Within vdW-DF2, a (110)-oriented surface of Ba2As [Fm-3m, cubic] (film thickness 13.6 Å) (remark: doubtful: it includes the strain energy of another functional's geometry) is found to have a surface energy per unit area of 0.4 J/m2.
A (100) film of Ti2ZnAl3 (about 8 Å thick (on the ordered crystal's own axes)) was studied in r2SCAN, where its WF equals 4.2 eV.
Within HSE06, a (110) film of W3GeSi5 (about 9 Å thick, with Sn for the outermost Ge) is found to have an electronic DOS in a window of about ±0.2 eV centered on the Fermi energy of 0.315 states/eV per atom.
ScZr2Al [P4/mmm, tetragonal] was studied in r2SCAN, where its electronic DOS in a window of about ±0.4 eV centered on the Fermi energy equals 0.955 states/eV per atom.
A (101)-oriented surface of PdAuAl4 [P4/mmm, tetragonal] (film thickness 13.7 Å) was studied in HSE06, where its calculated bandgap energy equals 0.0 eV.
Within mBEEF, a neutral Li vacancy defect in NaLiMnS2 [P1, triclinic] (30-atom supercell, elemental reference states) (remark: doubtful: it includes the strain energy of another functional's geometry) is found to have a formation energy of 3.3 eV.
Within PET-OMAD-S (machine-learned potential), a (10-10)-oriented surface of LiLaAg2P2 [P-3m1, trigonal] (film thickness 11.1 Å) is found to have a surface energy per unit area of 1.1 J/m2.
A (110)-oriented surface of MgSc3Ir2 [P4/mmm, tetragonal] (film thickness 4.4 Å) was studied in HSE06 (remark: doubtful: it includes the strain energy of another functional's geometry), where its surface energy per unit area equals 1.4 J/m2.
Within LDA, the (101) surface of Y5RuIr4 [P4/mmm] (13.3 Å film) is found to have a WF of 3.0 eV.
Within PET-OMat-S (machine-learned potential), MgBe2Hg9S6Te6 [Cm, monoclinic] is found to have a polycrystalline transverse sound velocity of 1.518 km/s and a θ_D from the mean sound velocity of 165.0 K.
LaZn5Ga2 [Immm] was studied in r2SCAN, where its atomic volume equals 18 A^3/atom.
A (110)-oriented surface of PtNi2CuAl4 [P4mm, tetragonal] (film thickness 4.1 Å) was studied in r2SCAN, where its WF equals 4.8 eV.